Simulation summary

At the HISS level, a Si vacancy with 3 N in place of 3 C beside it near the interface of SiO2 on the polar faces of 4H-SiC (3.2 Å into the 4H-SiC from interface 1, the Si face, (0001), of 4H-SiC against SiO2) (remark: one site in one model; the same calculation in HSE06 missed its lab check) shows a trap energy E_T − E_V for the 0/-1 transition, with E_V of 4H-SiC of 1.90 eV.